Calculated properties

LiBaLaS3 in Pnma; r2SCAN; electron band mass 0.81 m0
NaPtUS3 in Cmcm; r2SCAN; electron band mass 5.30 m0
CaGa2As2 in P63/mmc; r2SCAN; electron band mass 0.25 m0
NaLiMnSe2 in P3m1; r2SCAN; electron band mass 3.10 m0
Rb2MnSiS4 in Fddd; r2SCAN+rVV10; electron band mass 9.40 m0
Cs2KTl3Br6 in C2/m; r2SCAN+rVV10; electron band mass 0.85 m0
Mg4GeS6 in Cc; r2SCAN; electron band mass 0.36 m0
CuInBr4 in P-42c; r2SCAN+rVV10; electron band mass 0.39 m0
AgScSnSe3 in Cmcm; r2SCAN; electron band mass 0.62 m0
Ba7BrClF12 in P-6; r2SCAN; electron band mass 0.65 m0
NiCo3Cr8S16 in R3m; r2SCAN; electron band mass 8.80 m0
3R-MoSeS in R3m; r2SCAN+rVV10; electron band mass 0.68 m0
YInV2O8 in I-4m2; r2SCAN; electron band mass 2.20 m0
Na2La2Ti3O10 in I4/mmm; r2SCAN; electron band mass 0.66 m0
MgSnGe2O6 in C2/c; r2SCAN; electron band mass 1.00 m0
K2LaBiO4 in P2/m; r2SCAN; electron band mass 0.64 m0
SrInPaO5 in C2/c; r2SCAN; electron band mass 0.68 m0
Na3Ce3ThS8 in R-3m; r2SCAN+rVV10; electron band mass 13.00 m0
Sr3InRhO6 in R-3c; r2SCAN; electron band mass 0.46 m0
Ba2YbSbO6 in Fm-3m; r2SCAN; electron band mass 8.00 m0
C11H10ClNO2S in P-1; r2SCAN+rVV10; electron band mass 6.80 m0
TlAgICl in P3m1; r2SCAN+rVV10; electron band mass 0.34 m0
AgCd2(PO4)2 in P-1; r2SCAN; electron band mass 15.00 m0
NH4RbBr2 in I4_1/amd; r2SCAN; electron band mass 0.40 m0